Calculated properties

Task: estimate the r2SCAN+U result for orthorhombic KMnF2 in Pmmm.
Answer: net magnetization 0.00 Bohr magnetons per atom

Q: What does r2SCAN+rVV10 give for orthorhombic TlMgBr3 in Pnma?
A: The net magnetization is 0.00 Bohr magnetons per atom.

Task: estimate the PBE result for hexagonal Be2B in P-62m.
Answer: net magnetization 0.00 Bohr magnetons per atom

Task: estimate the r2SCAN result for LiMgCo2H6 in P4/mmm.
Answer: net magnetization 0.00 Bohr magnetons per atom

Task: estimate the PBE result for EuMg2Pd in Cmcm.
Answer: net magnetization 1.78 Bohr magnetons per atom

Task: estimate the r2SCAN result for orthorhombic Rb2TlPdCl5 in Cmcm.
Answer: net magnetization 0.00 Bohr magnetons per atom

Q: What does r2SCAN+rVV10 give for perovskite SrHfS3 in Pnma?
A: The net magnetization is 0.00 Bohr magnetons per atom.

Task: estimate the r2SCAN result for orthorhombic CsClO4 in Pnma.
Answer: net magnetization 0.00 Bohr magnetons per atom